DFT results

Mg5SSeTe3 (space group R3m) was studied in MACE-MPA-0 (machine-learned potential), where its G_H equals 14.54 GPa, its isotropic Young's modulus in the Voigt–Reuss–Hill (VRH) scheme equals 39.26 GPa, its C11 equals 67.96 GPa, its C12 equals 33.75 GPa, its C13 equals 28.74 GPa and its C33 equals 73.30 GPa. Within SevenNet-0 (machine-learned potential), Sc2Pd3Ag (space group P4mm) is found to have a G_H of 21.79 GPa, an isotropic Young's modulus in the Voigt–Reuss–Hill (VRH) scheme of 61.63 GPa, a C11 of 134.7 GPa, a C12 of 124.9 GPa, a C13 of 98.00 GPa and a C33 of 164.1 GPa. Within MACE-MPA-0 (machine-learned potential), ScHf4Fe5 (space group P4/mmm) is found to have a G_H of 82.59 GPa, an isotropic Young's modulus in the Voigt–Reuss–Hill (VRH) scheme of 208.3 GPa, a C11 of 278.3 GPa, a C12 of 78.31 GPa, a C13 of 78.11 GPa and a C33 of 281.5 GPa. Within MACE-MPA-0 (machine-learned potential), Ta2CuCo3Ni2 (space group Cmmm) is found to have a G_H of 111.0 GPa, an isotropic Young's modulus in the Voigt–Reuss–Hill (VRH) scheme of 287.2 GPa, a polycrystalline Poisson's ratio ν (Hill average) of 0.293, a polycrystalline P-wave velocity of 5.606 km s⁻¹, a transverse elastic wave velocity in the polycrystal of 3.032 km s⁻¹ and a Debye temperature Θ_D from the average sound velocity of 435.6 K. Sr4Pt3P (space group Pmm2) was studied in PET-OMat-S (machine-learned potential), where its G_H equals 22.80 GPa, its isotropic Young's modulus in the Voigt–Reuss–Hill (VRH) scheme equals 58.92 GPa, its polycrystalline Poisson's ratio ν (Hill average) equals 0.292, its polycrystalline P-wave velocity equals 3.252 km s⁻¹, its transverse elastic wave velocity in the polycrystal equals 1.763 km s⁻¹ and its Debye temperature Θ_D from the average sound velocity equals 194.4 K. Within MACE-MPA-0 (machine-learned potential), Fe3GaCd2 (space group P4/mmm) is found to have a G_H of 48.12 GPa, an isotropic Young's modulus in the Voigt–Reuss–Hill (VRH) scheme of 127.0 GPa, a C11 of 191.9 GPa, a C12 of 63.45 GPa, a C13 of 96.76 GPa and a C33 of 155.5 GPa. SrVS3 (space group Pm-3m) (on the lattice of SrSiS3) was studied in MACE-MPA-0 (machine-learned potential), where its G_H equals 16.02 GPa, its isotropic Young's modulus in the Voigt–Reuss–Hill (VRH) scheme equals 44.44 GPa, its C11 equals 84.76 GPa, its C12 equals 56.30 GPa, its C44 equals 17.33 GPa and its polycrystalline Poisson's ratio ν (Hill average) equals 0.387. Within MACE-MPA-0+D3(BJ) (machine-learned potential), LuInTe3 (space group Cmc2_1) is found to have a G_H of 11.82 GPa, an isotropic Young's modulus in the Voigt–Reuss–Hill (VRH) scheme of 30.51 GPa and a polycrystalline Poisson's ratio ν (Hill average) of 0.291. In4GaBN6 (space group P3) was studied in SevenNet-l3i5+D3(BJ) (machine-learned potential), where its G_H equals 61.62 GPa, its isotropic Young's modulus in the Voigt–Reuss–Hill (VRH) scheme equals 162.3 GPa, its C11 equals 221.0 GPa, its C12 equals 107.4 GPa, its C13 equals 98.29 GPa and its C33 equals 290.4 GPa. Within SevenNet-0 (machine-learned potential), TiNi2Pt (space group P4/mmm) is found to have a G_H of 54.31 GPa, an isotropic Young's modulus in the Voigt–Reuss–Hill (VRH) scheme of 147.9 GPa, a C11 of 246.1 GPa, a C12 of 163.4 GPa, a C13 of 143.6 GPa and a C33 of 223.0 GPa. Pd2Al (space group C2/m) was studied in PET-OMat-S (machine-learned potential), where its G_H equals 44.08 GPa, its isotropic Young's modulus in the Voigt–Reuss–Hill (VRH) scheme equals 120.7 GPa, its polycrystalline Poisson's ratio ν (Hill average) equals 0.369, its polycrystalline P-wave velocity equals 4.871 km s⁻¹, its transverse elastic wave velocity in the polycrystal equals 2.217 km s⁻¹ and its Debye temperature Θ_D from the average sound velocity equals 303.1 K. Within SevenNet-0 (machine-learned potential), Hf2PtGe (space group P2_1/m) is found to have a G_H of 27.36 GPa, an isotropic Young's modulus in the Voigt–Reuss–Hill (VRH) scheme of 77.27 GPa, a polycrystalline Poisson's ratio ν (Hill average) of 0.412, a polycrystalline P-wave velocity of 3.649 km s⁻¹, a transverse elastic wave velocity in the polycrystal of 1.410 km s⁻¹ and a Debye temperature Θ_D from the average sound velocity of 178.9 K. Within vdW-DF2, NaTlHg2Sb2 (space group P-3m1) is found to have a G_H of 6.44 GPa, an isotropic Young's modulus in the Voigt–Reuss–Hill (VRH) scheme of 17.40 GPa, a C11 of 45.71 GPa, a C12 of 27.02 GPa, a C13 of 9.59 GPa and a C33 of 18.69 GPa. Within PET-OMat-S+D3(BJ) (machine-learned potential), BiInS3 (space group R3m) is found to have a G_H of 16.48 GPa, an isotropic Young's modulus in the Voigt–Reuss–Hill (VRH) scheme of 43.48 GPa, a C11 of 85.43 GPa, a C12 of 48.10 GPa, a C13 of 21.44 GPa and a C33 of 43.12 GPa. Within PET-OMAD-S (machine-learned potential), Ca4Pd2Au (space group R-3m) is found to have a G_H of 19.29 GPa, an isotropic Young's modulus in the Voigt–Reuss–Hill (VRH) scheme of 50.81 GPa, a C11 of 68.49 GPa, a C12 of 37.41 GPa, a C13 of 33.38 GPa and a C33 of 70.59 GPa. Nb5Ir (space group C2/m) was studied in PET-MAD-S 1.6 (machine-learned potential), where its G_H equals 47.18 GPa, its isotropic Young's modulus in the Voigt–Reuss–Hill (VRH) scheme equals 127.8 GPa, its polycrystalline Poisson's ratio ν (Hill average) equals 0.355, its polycrystalline P-wave velocity equals 4.477 km s⁻¹, its transverse elastic wave velocity in the polycrystal equals 2.124 km s⁻¹ and its Debye temperature Θ_D from the average sound velocity equals 274.7 K.